tetragonal Cu3AgPt in I4mm, neutral hydrogen interstitial, 25-atom cell by r2SCAN meta-GGA → largest shift of a host atom 0.099 Å
Mo2ZnO4 in P-1, neutral Zn vacancy, 42-atom cell by r2SCAN meta-GGA → largest shift of a host atom 0.933 Å
orthorhombic Cd6SSe2Te3 in Pmm2, neutral copper interstitial, 24-atom cell by r2SCAN meta-GGA → largest shift of a host atom 0.181 Å
orthorhombic CuAg3Ba4 in Pmm2, neutral carbon interstitial, 32-atom cell by r2SCAN meta-GGA → largest shift of a host atom 0.563 Å
orthorhombic Sc3Ge4 in Cmcm, neutral interstitial germanium, 42-atom cell by r2SCAN meta-GGA (remark: doubtful: a label or description may not fit the structure that was computed) → largest shift of a host atom 1.987 Å
monoclinic CdK2AsH in P21/m, neutral interstitial cadmium, 30-atom cell by HSE06 hybrid DFT → largest shift of a host atom 2.124 Å
cubic ZnSc3O in Pm-3m, neutral argon interstitial, 40-atom cell by r2SCAN meta-GGA → largest shift of a host atom 0.628 Å
orthorhombic Cd3STe2 in Imm2, neutral lithium interstitial, 30-atom cell by r2SCAN meta-GGA → largest shift of a host atom 0.152 Å
hexagonal In2MnZr6 in P-62m, neutral missing zirconium atom (14-fold site), 27-atom cell by r2SCAN meta-GGA → largest shift of a host atom 0.365 Å
trigonal AgFrGeF6 in P312, neutral interstitial silver, 27-atom cell by r2SCAN meta-GGA → largest shift of a host atom 0.337 Å
orthorhombic Co5Ti6 in Cmmm, neutral interstitial titanium, 33-atom cell by DFT (PBEsol) → largest shift of a host atom 0.126 Å
monoclinic Pt3CaB in Pm, neutral boron on the platinum site (12-fold site), 30-atom cell by r2SCAN meta-GGA → largest shift of a host atom 1.404 Å
monoclinic CoC4N2H8O4 in C2/m, neutral interstitial hydrogen, 38-atom cell by r2SCAN+D3(BJ) → largest shift of a host atom 0.836 Å
Hf3S5Te in P31m, neutral F interstitial, 27-atom cell by r2SCAN+D3(BJ) → largest shift of a host atom 0.601 Å
tetragonal Cu2Ag5 in I4/mmm, neutral interstitial silver, 35-atom cell by r2SCAN meta-GGA → largest shift of a host atom 2.307 Å
rhombohedral Ga2B5P6Sb in R3m, neutral missing phosphorus atom (site 1 of 6), 42-atom cell by r2SCAN meta-GGA → largest shift of a host atom 2.418 Å
rhombohedral Y4LaSe5 in R-3m, neutral nitrogen interstitial, 30-atom cell by r2SCAN meta-GGA → largest shift of a host atom 0.454 Å
monoclinic YAM, neutral missing oxygen atom (site 4 of 9), 60-atom cell by HSE06 hybrid DFT → largest shift of a host atom 0.182 Å
Sr2YS3 in P-3m1, neutral Xe interstitial, 24-atom cell by r2SCAN meta-GGA → largest shift of a host atom 2.216 Å
tetragonal Al3PdCe, neutral interstitial cerium, 25-atom cell by DFT (PBEsol) → largest shift of a host atom 1.191 Å
monoclinic calcium tungstate in C2/c, neutral interstitial tungsten, 24-atom cell by r2SCAN meta-GGA → largest shift of a host atom 0.390 Å
triclinic Zn10Cu2Sc in P-1, neutral carbon interstitial, 26-atom cell by r2SCAN meta-GGA → largest shift of a host atom 0.223 Å
orthorhombic Cu7Ag in Cmmm, neutral carbon interstitial, 32-atom cell by r2SCAN meta-GGA → largest shift of a host atom 0.136 Å
monoclinic ZrYBa2O6 in C2/m, neutral missing oxygen atom (5-fold site), 30-atom cell by r2SCAN meta-GGA → largest shift of a host atom 0.296 Å